Computed values

Q: What does r2SCAN+D4 give for SeS3 in Im-3m (remark: doubtful: the cell and its end members may not have kept one structure)?
A: The energy of mixing from Se and S in the Pm-3m structure is 3.452 meV/atom.

Q: What does r2SCAN+D4 give for cubic Se3S in Im-3m (remark: doubtful: the cell and its end members may not have kept one structure)?
A: The energy of mixing from Se and S in the Pm-3m structure is 4.671 meV/atom.